HSE06 gives the S–S complex (S_O–S_O) in monoclinic gallium oxide (energetically preferred configuration in each charge state) (remark: not checked against measurements) a relaxation volume (charge +2, Fermi level at the valence band top) of 19.5 Å³, a relaxation volume (charge +2, Fermi level at the conduction band bottom) of 34.3 Å³, a slope of the formation energy with tensile biaxial strain in the (001) plane (charge +2, Fermi level at the valence band top) of -186 meV/% and a slope of the formation energy with tensile strain under uniaxial stress along [100] (charge +2, Fermi level at the valence band top) of 5 meV/%.
r2SCAN+rVV10//rev-vdW-DF2 gives the reaction Hf(N(CH3)2)(NH2)* → Hf(NH2)* + N(CH3)2* on Hf/N-terminated HfN(100) (remark: the same calculation in rev-vdW-DF2 missed its lab check) an activation barrier from the adsorbed reactant of 1.84 eV.
RPBE on r2SCAN geometries gives Zn substituting for Ru in amorphous Ru₅₀Ti₅₀ (mean across local environments, one per site) (remark: not checked against measurements; a learned potential made the glass) a substitution energy (against bulk Zn and bulk Ru) of 0.21 eV.
optB88-vdW on rev-vdW-DF2 geometries gives an ordered monolayer of the amine C6H7N (R-NH2 → RNH2*, R = phenyl) on bare tetragonal SrTiO3(001), TiO2-ended (3.3 molecules per square nanometre, with 1 in the computational cell) (remark: not checked against measurements) a reaction energy per molecule (from the uncoated surface and the gas, negative if favourable) of -1.55 eV.
harmonic transition-state theory on r2SCAN+rVV10//rev-vdW-DF2 gives the reaction CNH2* → NH2* + C* on Al/Cu-terminated θ-CuAl2(101) (remark: the same calculation in rev-vdW-DF2 missed its lab check on barriers) a log10 of the forward rate constant in s⁻¹ (200 °C) of 6.0, a log10 of the forward rate constant in s⁻¹ (300 °C) of 7.4 and a log10 of the forward rate constant in s⁻¹ (400 °C) of 8.4.
RPBE//r2SCAN+rVV10 predicts that the reaction N(surface) + 3 HF(g) → 3 F(surface) + NH3(g) on restructured amorphous Si₃N₄ surface with F and NH, F-substituted at 2.6 N per nm² (3 F per N) (1.16 nm^2 surface supercell) (remark: not checked against measurements; a rebuilt layer, which a real surface needn't reach; its edge-sharing tetrahedra may be unusually reactive; one patch of a glass that a learned potential made) has a mean reaction energy (from 1.7 per nm² up to this coverage) of -2.14 eV.
HSE06 on r2SCAN geometries gives an O atom (neighbours Ga at 1.82 Å (which has 4 O), Zn at 1.93 Å (4 O), Zn at 1.97 Å (3 O); 3.02 Å from the defect) at interstitial H (charge -1; as H on metal; nearest metals Zn at 1.6 Å, Zn at 1.8 Å, Ga at 2.8 Å, Zn at 2.9 Å and Zn at 2.9 Å) in a-GaZnO (Ga:Zn = 1:1) (remark: such values missed their lab check; a learned potential made the glass; usually not the lowest form at this charge; the sign means little, as η is near 1) a quadrupole coupling C_Q of ¹⁷O of 4.41 MHz and a field-gradient asymmetry η of 0.92.
r2SCAN ΔSCF predicts that an In atom (with a share of the trapped electrons; neighbours O at 2.13, 2.18, 2.23, 2.25 and 2.55 Å; nearest metal In at 2.86 Å; 4.11 Å from the defect) at an O vacancy holding one H (charge -1; as H on metal; the missing O was bonded to 3 Ga; nearest metals Ga at 1.9 Å, Ga at 2.1 Å, Ga at 2.4 Å, Ga at 2.7 Å and Ga at 3.4 Å) in a-InGaO (In:Ga = 1:2) (remark: not checked against measurements; a learned potential made the glass; it may ionize in a larger cell; metals trap two of the electrons, and in HSE06 such forms are almost never as stable as charge +1; without the cell's charged background, about 0.2 eV higher per unit of positive charge) has a core-level In 3d binding-energy shift (relative to its element's mean in the defect-free film) of -0.66 eV.
ωB97M-V//ωB97X-D3(BJ) predicts that the gas-phase dissociation Mo(vtms)(CO)5 → Mo(CO)5 + SiMe3(vinyl) (vtms: vinyltrimethylsilane) (remark: not checked against measurements) has a bond dissociation energy at 0 K of 1.26 eV.
r2SCAN gives phosphorus on Sc sites in the Al₃Sc(111) / N-terminated TiN(111) coincidence interface (solute replacing the most compressed Sc atom, one per 0.87 nm², 1:4 surface-cell coincidence, 0° rotation, strain on TiN -3.4% and -3.4%) (remark: not checked against measurements; an idealized interface, with no sites tried inside the TiN; the solute relaxes over 1 Å off that site) a segregation energy from a substitutional site in bulk Al3Sc (negative if bound) of -0.08 eV.
r2SCAN predicts that Zn substituting for Al at the Σ3 (112)[1-10] symmetric tilt grain boundary in CsCl-type IrAl (substituting for Al 1.3 Å from the boundary plane, one solute atom per 0.88 nm²) (remark: not checked against measurements) has a segregation energy from a substitutional site in bulk IrAl (negative if bound) of -0.04 eV.
r2SCAN predicts that an extra F atom in amorphous Ta4N (mean over cells) (remark: not checked against measurements; a learned potential made the glass) has a zero-point correction to the activation energy of permeation (from F2 gas) of 0.02 eV.